With r2SCAN, we obtain for Zr2CoNi (space group Fm-3m) a magnetization M of 0.04 Bohr magnetons per atom.
With r2SCAN, we obtain for orthorhombic Li2CuCoO4 (space group Imma) a magnetization M of 0.00 Bohr magnetons per atom.
With r2SCAN+rVV10, we obtain for K2Nb3Cl9 (space group C2/m) a magnetization M of 0.00 Bohr magnetons per atom.
Calculations on monoclinic Nb3Se5Br7 (space group P21/m) with r2SCAN+rVV10 yield a magnetization M of 0.00 Bohr magnetons per atom.
Calculations on cubic Ti2Mn (space group Fd-3m) with r2SCAN yield a magnetization M of 0.16 Bohr magnetons per atom.
With r2SCANh, we obtain for cubic Bi12HfO20 (space group I23) a magnetization M of 0.00 Bohr magnetons per atom.
With r2SCAN, we obtain for FeCoSi (space group C2/m) (remark: the magnetic order is undecided) a magnetization M of 0.00 Bohr magnetons per atom.
With r2SCAN, we obtain for Pt5AlSb (space group P4/mmm) a magnetization M of 0.00 Bohr magnetons per atom.
Calculations on γ-trisilicon tetranitride (space group Fd-3m) with r2SCAN yield a magnetization M of 0.00 Bohr magnetons per atom.
Calculations on monoclinic V6SiC3 (space group P21/m) with r2SCAN yield a magnetization M of 0.00 Bohr magnetons per atom.
Calculations on HfTa2Te6 (space group C2/m) with r2SCAN+rVV10 (remark: the magnetic order is undecided) yield a magnetization M of 0.07 Bohr magnetons per atom.
Calculations on hexagonal BaBe3O4 (space group P-62c) with r2SCAN yield a magnetization M of 0.00 Bohr magnetons per atom.
Calculations on AgGaTeSe (space group Cc) with r2SCAN+rVV10 yield a magnetization M of 0.00 Bohr magnetons per atom.
With r2SCAN, we obtain for monoclinic Mn4FeGe (space group C2/m) a magnetization M of 0.00 Bohr magnetons per atom.
Calculations on triclinic Cu2ZnGeTe2S2 (space group P1) with HSE06 yield a magnetization M of 0.00 Bohr magnetons per atom.
Calculations on tetragonal Mn4N3 (space group I4/mmm) with r2SCAN yield a magnetization M of 0.11 Bohr magnetons per atom.
With r2SCAN, we obtain for m-zirconium(IV) oxide a magnetization M of 0.00 Bohr magnetons per atom.
Calculations on orthorhombic Ba2Ge3 (space group Cmcm) with r2SCAN yield a magnetization M of 0.00 Bohr magnetons per atom.
With r2SCAN+U, we obtain for langasite-type Sr3Fe3SbSi2O14 (remark: the magnetic order is undecided) a magnetization M of 0.22 Bohr magnetons per atom.
With HSE06, we obtain for monoclinic SrMg3SiN4 (space group Cm) a magnetization M of 0.00 Bohr magnetons per atom.
With r2SCAN, we obtain for tetragonal Fe3Pt4Cu (space group P4/mmm) a magnetization M of 1.37 Bohr magnetons per atom.
With r2SCAN+rVV10, we obtain for tetragonal MgAl2SnAs4 (space group I-42m) a magnetization M of 0.00 Bohr magnetons per atom.
Calculations on tetragonal CuZn2AlS4 (space group I-42m) with HSE06 yield a magnetization M of 0.00 Bohr magnetons per atom.
With r2SCANh, we obtain for orthorhombic Cs2SnAs2 (space group Ibam) a magnetization M of 0.00 Bohr magnetons per atom.